DFT results

Formula, Space group, Theory, Result
Mg2In2S2Se3, P-3m1, r2SCAN+D3(BJ), average volume per atom 24 Å3/atom
monoclinic Ga2In2SbAs3, "Cm, #8", r2SCAN meta-GGA, mean nearest-neighbour (NN) distance of gallium for a coordination number of 4 2.522 Å
La3P2S, P-3m1, vdW-DF3-opt1, mean density of states in a window of roughly ±0.2 eV centred on E_F 0.299 states/eV per atom
Cu3Ni, Pmm2, DFT (PBEsol), ΔE_f 0.0 eV per atom